Computed values

RuCo5Cu2 in P-6m2; PBEsol+DMFT; max. long-lived d moment (PM state) 0.797 μB; largest equal-time local magnetic moment of any d shell 1.613 μB
W3Ni2N in P4132, neutral W vacancy, 24-atom cell; PBEsol+DMFT; max. long-lived d moment (PM state) 0.099 μB; largest equal-time local magnetic moment of any d shell 1.065 μB
SrPdP in I41md, (100) surface, 8.4 Å film; PBEsol+DMFT; max. long-lived d moment (PM state) 0.033 μB; largest equal-time local magnetic moment of any d shell 0.768 μB; ratio of the quasiparticle effective mass to the band mass 1.010
intermetallic Hf2MoPd in Fm-3m, #225, (110) surface plane, d_slab = 6.9 Å; PBEsol+DMFT; max. long-lived d moment (PM state) 0.325 μB; largest equal-time local magnetic moment of any d shell 1.812 μB; ratio of the quasiparticle effective mass to the band mass 1.119
intermetallic V2Ni3 in Cmcm, #63, (100) surface plane, d_slab = 6.3 Å; PBEsol+DMFT; max. long-lived d moment (PM state) 1.005 μB; largest equal-time local magnetic moment of any d shell 2.141 μB; ratio of the quasiparticle effective mass to the band mass 1.960
HfNbTi2O8 (hafnium niobium titanium oxide) in Pmm2, #25; PBEsol+DMFT; max. long-lived d moment (PM state) 0.122 μB; largest equal-time local magnetic moment of any d shell 1.390 μB
intermetallic CoPt2Al in P4/mmm, #123; PBEsol+DMFT; max. long-lived d moment (PM state) 1.383 μB; largest equal-time local magnetic moment of any d shell 1.777 μB
intermetallic MnAu9Ag2 in P4/mmm, #123, Au_{Ag}^{×}, 24-atom host supercell; PBEsol+DMFT (remark: not the ground state); max. long-lived d moment (PM state) 4.051 μB; largest equal-time local magnetic moment of any d shell 4.122 μB
intermetallic PtAgCuAl3 in Pmm2, #25, Mn_{Cu}, 1 in every 4 substituted; PBEsol+DMFT; max. long-lived d moment (PM state) 3.280 μB; largest equal-time local magnetic moment of any d shell 3.454 μB
MnRu2As (manganese ruthenium arsenide) in P4/mmm, #123, As_{Ru}^{×}, 32-atom host supercell; PBEsol+DMFT; max. long-lived d moment (PM state) 3.440 μB; largest equal-time local magnetic moment of any d shell 3.623 μB
BaNi4O8 (barium nickel oxide) in R-3m, #166, W_{Ni} (site 1 of 2), x_W = 25%; PBEsol+DMFT; max. long-lived d moment (PM state) 1.319 μB; largest equal-time local magnetic moment of any d shell 1.583 μB
intermetallic Mg12RhIn3 in P4/mmm, #123; PBEsol+DMFT; max. long-lived d moment (PM state) 0.026 μB; largest equal-time local magnetic moment of any d shell 0.938 μB
CaCoCuGe2 (calcium cobalt copper germanide) in I-4m2, #119, Ge_{Cu}^{×}, 25-atom host supercell; PBEsol+DMFT; max. long-lived d moment (PM state) 0.423 μB; largest equal-time local magnetic moment of any d shell 1.418 μB
W2VSnS8 (tungsten vanadium tin sulfide) in Cm, #8, Mo_{W} (site 1 of 2), 1 in every 4 substituted; PBEsol+DMFT; max. long-lived d moment (PM state) 0.386 μB; largest equal-time local magnetic moment of any d shell 1.853 μB
Sc3Mn2PdGe3 (scandium manganese palladium germanide) in Amm2, #38, (010) surface plane, d_slab = 5.6 Å; PBEsol+DMFT (remark: not the ground state); max. long-lived d moment (PM state) 3.517 μB; largest equal-time local magnetic moment of any d shell 3.664 μB
SrYNi2Ge4 (strontium yttrium nickel germanide) in C2, #5, Ba_{Sr}, 1 in every 4 substituted; PBEsol+DMFT; max. long-lived d moment (PM state) 0.066 μB; largest equal-time local magnetic moment of any d shell 0.986 μB
CrWN2 (chromium tungsten nitride) in R3m, #160; PBEsol+DMFT (remark: not the ground state); max. long-lived d moment (PM state) 2.759 μB; largest equal-time local magnetic moment of any d shell 3.083 μB
D03 Fe3Ga in Fm-3m, #225, Sn_{Fe} (next to 4 Fe and 4 Ga), 1 in every 24 substituted; PBEsol+DMFT; max. long-lived d moment (PM state) 2.370 μB; largest equal-time local magnetic moment of any d shell 2.639 μB
Fe3IrSi4 (iron iridium silicide) in R3, #146, Al_{Si} (next to 6 Fe, 1 Ir and 6 Si), 1 in every 16 substituted; PBEsol+DMFT; max. long-lived d moment (PM state) 0.621 μB; largest equal-time local magnetic moment of any d shell 1.715 μB
Mn4NiPd3 in I4/mmm; PBEsol+DMFT (remark: not the ground state); max. long-lived d moment (PM state) 3.846 μB; largest equal-time local magnetic moment of any d shell 3.943 μB
Cu3Au-type TiIr3; PBEsol+DMFT; max. long-lived d moment (PM state) 0.031 μB; largest equal-time local magnetic moment of any d shell 1.565 μB
Fe2AlGe (iron aluminum germanide) in P4/mmm, #123; PBEsol+DMFT; max. long-lived d moment (PM state) 0.248 μB; largest equal-time local magnetic moment of any d shell 1.638 μB
intermetallic HfMn4Ga in F-43m, #216; PBEsol+DMFT (remark: doubtful: the result may owe much to the strain of another method's geometry); max. long-lived d moment (PM state) 0.905 μB; largest equal-time local magnetic moment of any d shell 2.217 μB
nickel aluminum oxide in I4_1/amd, #141; PBEsol+DMFT; max. long-lived d moment (PM state) 1.935 μB; largest equal-time local magnetic moment of any d shell 1.954 μB